First-principles data

Within r2SCAN, cubic AlCMn3 [Pm-3m, cubic] (at 2.5 GPa) (remark: doubtful) is found to have a cell volume per atom of 12.2 Å3/atom.